Computed values

alpha-ThSi$_2$, (110) surface plane, film 4.3 angstroms in thickness by r2SCAN+SOC (remark: doubtful: it includes the strain energy of another functional's geometry) → γ$_{surf}$ 1.09 J/m^2
MgO [Fm-3m], (001) surface, 17.0 Å film by SCAN (remark: doubtful: it includes the strain energy of another functional's geometry) → γ$_{surf}$ 1.19 J/m^2; vs experiment: surface energy = 1.2 J/m² ((001) face, extrapolated to 0 K, cleavage or contact angle)
MoGeSi [Fdd2], (010) surface, 4.4 Å film by DFT (LDA) (remark: doubtful: it includes the strain energy of another functional's geometry) → γ$_{surf}$ 2.03 J/m^2
Fe4Co [C2/m], (100) surface, 3.5 Å film by DFT (LDA) (remark: doubtful: it includes the strain energy of another functional's geometry) → γ$_{surf}$ 3.99 J/m^2
body-centered cubic Nb, (111) surface plane, film 7.5 angstroms in thickness by DFT-PBE (remark: doubtful: it includes the strain energy of another functional's geometry) → γ$_{surf}$ 2.41 J/m^2; vs experiment: Nb (Im-3m): mean surface energy = 2.1 J/m² (high temperature, near melting point)
B11 TiCu, (100) surface plane, film 9.4 angstroms in thickness by SevenNet-l3i5 (machine-learned potential) → γ$_{surf}$ 1.86 J/m^2
Ag [Fm-3m], (001) surface, 18.2 Å film by DFT-PBE (remark: doubtful: it includes the strain energy of another functional's geometry) → γ$_{surf}$ 0.75 J/m^2; vs experiment: Ag (Fm-3m): mean surface energy = 1.14 J/m² (crystal-vapor)
hexagonal WN [P$\bar{6}$m2], (11$\bar{2}$0) surface plane, film 4.3 angstroms in thickness by DFT-PBEsol → γ$_{surf}$ 2.26 J/m^2
CsSbF$_6$ [R$\bar{3}$], (11$\bar{2}$0) surface plane, film 11.3 angstroms in thickness by DFT-r2SCAN → γ$_{surf}$ 0.11 J/m^2
HfZrNbN$_3$ [Imm2], (010) surface plane, film 9.0 angstroms in thickness by DFT-r2SCAN → γ$_{surf}$ 1.59 J/m^2
Au [Im-3m], (110) surface, 6.9 Å film by PW91 (remark: doubtful: it includes the strain energy of another functional's geometry) → γ$_{surf}$ 0.67 J/m^2; vs experiment: Au (Fm-3m): mean surface energy = 1.39 J/m² (polycrystal)
Re$_3$Ni [P6$_3$/mmc], (0001) surface plane, film 8.7 angstroms in thickness by PW91 (remark: doubtful: it includes the strain energy of another functional's geometry) → γ$_{surf}$ 2.77 J/m^2